Simulation summary

crystal; symmetry; case; theory; remark; result
Fe5CoNi; R3m; -; DFT (PBEsol); doubtful: the cells may be in different spin or electronic states, so their differences needn't come from the stated change; net magnetization 0.33 μB per atom
Mn-Cu-Zn compound MnCuZn6; P4/mmm; +3% biaxial strain in the (001) plane, other dimensions held; PET-OMat-S (machine-learned potential); -; "elastic strain energy 14.78 meV/atom; average in-plane stress (σ_xx + σ_yy)/2 (tensile > 0) 5.189 GPa"
Ce-Au-Ga compound CeAu2Ga2; I4/mmm; -; OFR2; doubtful; net magnetization 0.19 μB per atom
TiNb4N5 (titanium niobium nitride); C2/m; -; r2SCAN meta-GGA; -; "lattice parameter a 10.35 Å; unit cell dimension b 3.044 Å; lattice constant c 7.668 Å; ρ 7.717 g cm⁻³; mean nearest-neighbor separation 2.152 Å; conventional unit-cell parameter β 119.3 degrees"